First-principles data

Formula & Space group & System & Theory & Remark & Result \\
\hline
gas-phase DEA reaction MoH$_{2}$Cl + e⁻ → MoHCl⁻ + H & - & - & ωB97M-V//ωB97X-D3(BJ) & not checked against measurements & thermodynamic threshold (T = 0 K) 0.71 eV \\
amorphous In-Zn mixed oxide with a molar In-to-Zn ratio of 1:2 & - & In atom (bonded to 5 O; to 6 O without the defect; 2.88 Å from the defect) at an O vacancy holding one H (charge +1; as H on metal; the missing O was bonded to 4 In; nearest metals In at 1.9 Å, In at 2.2 Å, In at 2.5 Å, Zn at 2.9 Å and In at 2.9 Å) & DFT (r2SCAN) & not checked against measurements; a learned potential made the glass; without the cell's charged background, about 0.2 eV higher per unit of positive charge; with the core hole its sign may differ & initial-state In 1s core-level binding energy shift relative to the In average in the defect-free film 0.03 eV; initial-state chemical shift of the In 1s XPS binding energy from the same atom's defect-free value -0.12 eV \\
clean Si(001)-(2×1) with a single substitutional As in the top layer, at the nearest equivalent site not directly bonded to the reaction site & - & reaction SiH3CH3(g) → SiH2CH3* + H* (dissociative adsorption) at the two atoms of one dimer (bare Si and bare Si), 2.36 nm² surface cell & RPBE//r2SCAN+rVV10 & not checked against measurements & pre-reaction adsorption energy, negative when bound -0.02 eV; E$_{rxn}$ (product vs. separated reactants) -1.72 eV \\
amorphous Al2O3 with 7.2 OH per nm² & - & reaction O-H* + MoCl5 → O-MoCl4* + HCl, 1.11 nm² cell & r2SCAN+rVV10 & not checked against measurements; one patch of a glass that a learned potential made; the slab has a lower form & ΔE, separated reactants → separated products, annealed surface -1.70 eV \\
gas-phase reaction CH2CCHC(CH2)OH → CH2CCCCH2 + H2O & - & - & CCSD(T)//PBE0-D3(BJ) & not checked against measurements & 298 K enthalpy of reaction 135.5 kJ/mol \\
gas-phase dissociative electron attachment e⁻ + SiH3CH2SiH2Me → CH3SiH2CH2SiH2⁻ + H & - & parent molecule: 1,3-disilabutane & ωB97M-V//ωB97X-D3(BJ) & not checked against measurements & thermodynamic threshold (T = 0 K) 2.45 eV \\
H-decorated N dangling bond at an Si–N–Si site close to the Si$_{3}$N$_{4}$-on-Si(001) interface & - & d$_{int}$ = 4.1 Å (in a-Si$_{3}$N$_{4}$, from interface #2) & hybrid DFT (HSE06) & one site in one model & total spin magnetization in charge state 0 0.00 μ_B \\
SiC & P63mc & B on Si's site at the C core of the basal 90° Shockley partial, 4H polytype, Burgers vector 1/3⟨1-100⟩, line along ⟨11-20⟩, glide plane (0001), core structure: glide set, with the double-period reconstruction, one defect per 12.3 Å of line & HSE06 on r2SCAN geometries & not checked against measurements & thermodynamically stable defect charge state at the core, midgap Fermi level -1 e; most stable charge state in the bulk with the Fermi level at mid-gap -1 e; (+1/0) transition level above the bulk valence band maximum for the defect at the dislocation core 0.97 eV; (0/-1) transition level above the bulk valence band maximum for the defect at the dislocation core 1.26 eV; charge transition level ε(0/-1) in the bulk, relative to the VBM 0.15 eV \\
hydrogen interstitial in a-InGaZnO$_{4}$ & - & sample #4, 168 atoms & HISS + transition-state theory with r2SCAN prefactors & a learned potential made the glass; the activation energy is too high, to judge by measurements & Arrhenius E$_{a}$ of defect diffusivity D, charge +1, 100–400 °C 1.63 eV; lg(D$_{0}$ / cm² s⁻¹), charge state +1, Arrhenius fit over 100–400 °C -0.3 \\
Rh(CH$_{2}$CHCH$_{2}$)$_{3}$ + HCl → Rh(CH$_{2}$CHCH$_{2}$)$_{2}$Cl + CH$_{3}$CHCH$_{2}$ (gas-phase protonolysis) & - & - & transition-state theory with Eckart tunneling on ωB97M-V//ωB97X-D3(BJ) & this method missed its lab check on rates & log10(k$_{∞}$/k$_{coll}$) at 100 °C -10.3; log10(k$_{∞}$/k$_{coll}$) at 200 °C -9.1; log10(k$_{∞}$/k$_{coll}$) at 300 °C -8.3; log10(k$_{∞}$/k$_{coll}$) at 400 °C -7.7 \\
amorphous InGaZnO_x (In/Ga/Zn molar ratio 3/1/2) & - & O atom (neighbours Ga at 1.90 Å (which has 4 O), Zn at 2.11 Å (4 O), In at 2.25 Å (5 O), In at 2.26 Å (6 O); 2.52 Å from the defect) at an O vacancy holding one H (charge -1; as H on metal; the missing O was bonded to 2 In, 1 Ga and 1 Zn; nearest metals Zn at 1.9 Å, Ga at 2.0 Å, In at 2.1 Å, In at 2.4 Å and Ga at 3.4 Å) & HSE06 ΔSCF on r2SCAN geometries & not checked against measurements; a learned potential made the glass; it may ionize in a larger cell; metals trap two of the electrons, and in HSE06 such forms are almost never as stable as charge +1; without the cell's charged background, about 0.2 eV higher per unit of positive charge & O 1s BE shift vs. mean O BE of the defect-free film 0.71 eV \\
gas-phase reaction AlCl2(OEt) → AlCl2(OH) + C2H4 & - & - & transition-state theory on r2SCAN-D4//PBE0-D3(BJ) & not checked against measurements & log10 of the high-pressure-limit rate constant in s⁻¹ at 200 °C -13.7; log10 of the high-pressure-limit rate constant in s⁻¹ at 300 °C -9.0; log10 of the high-pressure-limit rate constant in s⁻¹ at 400 °C -5.6 \\
gaseous Co(CO)2(NO) & - & name: dicarbonyl(nitrosyl)cobalt & ωB97M-V without VV10//ωB97X-D3(BJ) & not checked against measurements; spin-contaminated & mean static electronic polarizability volume α′ 11.7 Å3 \\
trifluoroacetylacetone (enol) adsorbed on bare Ir(111) & - & molecularly adsorbed at 0.98 per nm² & rev-vdW-DF2 & the same calculation in r2SCAN+rVV10 missed its lab check & adsorbate binding energy E$_{b}$ (more negative = stronger binding) -1.54 eV \\
As1 Ta1 & I4$_{1}$md & free-standing [110] NW (diameter 0.95 nm), wire stoichiometry Ta$_{10}$As$_{10}$, 20 atoms in the 1D unit cell & PBEsol on rescaled r2SCAN geometries & partly reconstructed from the ideal cut & broadened density of states at the Fermi level (E$_{F}$ in the band gap) 0.431 states/(eV atom) \\
Ge(OEt)4 adsorbed on α-cristobalite SiO2(101) with 4.9 single silanols per nm² & - & coverage 0.61 per nm², intact & ωB97M-V//r2SCAN+rVV10 & the same calculation in r2SCAN+rVV10 missed its lab check & adsorbate binding energy E$_{b}$ (more negative = stronger binding) -1.28 eV \\
the gas-phase dissociation MgH(NMe2)⁻ → MgH + NMe2⁻ & - & - & ωB97M-V//ωB97X-D3(BJ) & not checked against measurements & ΔE of dissociation at 0 K 2.64 eV \\
gas-phase reaction Se(SiMe3)2 → Se(SiMe3) + SiMe3 & - & - & CCSD(T)//PBE0-D3(BJ) & - & bond dissociation enthalpy (BDE) at 298 K 349.3 kJ/mol \\
the reaction TaH2(Cp)* → TaH2* + (Cp)* on N-terminated ε-TaN(10-11) & - & - & rev-vdW-DF2 & a much lower path may exist; DFT didn't follow the whole path & length of the breaking Ta-C bond in the transition state 3.30 Å; absolute value of the transition-state imaginary frequency, frozen slab 40 1/cm; Bader charge on the adsorbate in the transition state (net) -0.15 e; ZPE(TS) − ZPE(reactant state) -0.11 eV \\
wurtzite GaN & - & beryllium-for-gallium substitution (Be$_\text{Ga}$), overall spin moment 1 μB when the defect charge is 0, 0 μB when it is -1 & r2SCAN + one-dimensional multiphonon theory with HSE06 coupling & one charge would lose its carrier to a band; this level is far from its measurements; from an extrapolated curve; other routes probably dominate; such values missed their lab check badly, and real capture can be far faster & σ$_{p}$ (direct multiphonon, 300 K, q = -1) 2e-19 cm² \\
Ni3Si & Pm-3m & Ni on Si's site paired with one Si vacancy & PBEsol + transition-state theory with r2SCAN vibrations & the same calculation in r2SCAN missed its lab check on diffusion in compounds; uses lower magnetic states in which it wasn't relaxed & log10 of the defect diffusion coefficient in cm²/s at 300 °C -17.7 \\
organosilica glass (SiCOH) with equimolar CH3 and Si (model composition Si$_{22}$C$_{22}$O$_{33}$H$_{66}$) & - & reaction Si-CH3 + HCl → Si-Cl + CH4 of one molecule with one Si-CH3 bond, transition state of attack on Si bonded to 3 O and 1 C, at one 1.84 Å bond chosen for a low-energy TS, the leaving C linked to 3 H and 1 Si with angles of 111°, 111° and 112° to that bond & r2SCAN+rVV10 & the glass is a bond-switching model & imaginary frequency ν‡ with the rest of the glass network frozen 155 1/cm; Si–C distance for the scissile bond (attacked to departing atom) 2.23 Å; internuclear distance r between the attacked silicon and the chlorine of the attacking molecule 2.71 Å; separation between the incoming molecule's Cl and the transferred H 1.95 Å; distance between the leaving-group carbon and the transferring hydrogen 1.18 Å \\
model 3 of the SiO$_{2}$/Si(001) interface & - & O atom (bonded to 3 Si at 1.76 to 1.88 Å; 2.6 Å from the defect's centre; 1.6 Å into the Si from the interface) at interstitial H (charge +1; 0.5 Å into the amorphous SiO2 from the interface) in a stack & r2SCAN ΔSCF on HSE06 geometries & atoms' shifts narrowly missed their lab check; one small model of the interface; includes a wider rearrangement of the stack; a final state kept from drawing electrons into an empty level & change in the same atom's O 1s binding energy on introducing the defect 2.13 eV \\
HfO$_{2}$ (amorphous) & - & reaction Hf-O + NH3 → Hf-NH2 + H-O of one molecule with one Hf-O bond, one site picked for a low TS, d(Hf–O) = 3.55 Å, CN(attacked Hf) = 6 O, CN(leaving O) = 3 Hf, ∠Hf–O–Hf = 85°, 95°, 126° to the bond & r2SCAN on r2SCAN+rVV10 geometries & barely checked against measurements; a learned potential made the glass; other bonds change too; probably about 0.2 eV too low, to judge by coupled cluster on molecules; the search is unsure in glasses with a metal; the attacked bond doesn't fully break; counted from a lower form of the glass & E(TS) − E(free molecule) − E(empty glass) 0.98 eV \\
gas-phase electron–SiF$_{2}$(NiPr$_{2}$) collision process yielding the SiF(NiPr$_{2}$)⁺ fragment ion, a neutral F atom and 2 free electrons & - & - & B2GP-PLYP-D3(BJ)//ωB97X-D3(BJ) & not checked against measurements & thermodynamic threshold (T = 0 K) 12.84 eV \\
(Y, F) co-substituted perovskite SrHfO$_{3}$ (1 Y on Hf sites and 1 F on O sites per 8 formula units) & - & lowest-energy config. found, stress = 0, SG P1, pseudocubic a ≤ b ≤ c & DFT (LDA) & the same calculation in PBEsol on the r2SCAN+rVV10 structure missed its lab check & optical dielectric constant ε$_{opt}$ (E ∥ a) 4.27; ε$_{∞}$ along b 4.36; ε$_{∞}$ along c 4.36 \\
tBuCOOH adsorbed on amorphous Si2N2O with 1.7 NH2, 3.4 OH and 3.4 NH per nm² & - & molecularly adsorbed at 0.85 per nm² & HSE06-D3//r2SCAN+rVV10 & not checked against measurements; one small patch, and a learned potential made the glass; the surface is metastable, as it has a lower form & adsorbate binding energy E$_{b}$ (more negative = stronger binding) -1.14 eV \\
β-Si$_{3}$N$_{4}$ & - & interstitial carbon (C$_\text{i}$), charge +3, Cs symmetry, local vibrational mode: the 2nd highest of 3 & DFT (r2SCAN) & - & ¹²C→¹³C isotope shift of the harmonic frequency for the defect's C atom -29.1 1/cm; isotopic shift in harmonic frequency on replacing ¹⁴N with ¹⁵N at a site 1.42 Å from the defect's C -7.2 1/cm \\
single Cr atom on freestanding 1T-HfSe$_{2}$ monolayer with one Se vacancy in the top Se layer & - & - & RPBE on r2SCAN+rVV10 geometries & the same calculation in r2SCAN+rVV10 missed its lab check & E$_{b}$ at the lowest-energy site, relative to the free atom (positive = bound) 1.89 eV; energy relative to an adatom on the pristine sheet at its deepest site 0.00 eV \\
monoclinic HfO$_{2}$, space group P21/c, with Ce substituted on 6.25% of the cation sublattice & - & +2% biaxial strain relative to the polar phase's (111) plane, lowest-energy orientation for this phase, one Hf$_{30}$Ce$_{2}$O$_{64}$ SQS cell & HSE06 on r2SCAN+rVV10 geometries & not checked against measurements & energy referenced to the polar Pca21 film 3.6 meV per formula unit \\
2H-WS$_{2}$ & P6$_{3}$/mmc & nitrogen-for-sulfur substitution neighboring a chlorine-for-sulfur substitution (N$_\text{S}$–Cl$_\text{S}$), 2H polytype, at the measured lattice, charge 0, C3v symmetry, local vibrational mode: the 2nd highest of 3 & DFT (r2SCAN) & - & fraction of the mode's kinetic energy localized on the defect's N atom 0.91; fractional contribution to the mode kinetic energy from a Cl atom in the neighbourhood of the defect 0.04; angle of the mode eigenvector to the crystallographic c axis at the defect's nitrogen atom 0 deg \\
amorphous InGaZnO_x (In/Ga/Zn molar ratio 5/1/3) & - & O atom (bonded to 1 In and 2 Zn at 1.87 to 2.15 Å), defect-free quenched configuration #2 & LAK on r2SCAN geometries & such values missed their lab check; a learned potential made the glass & ¹⁷O quadrupolar coupling constant C_Q 2.36 MHz \\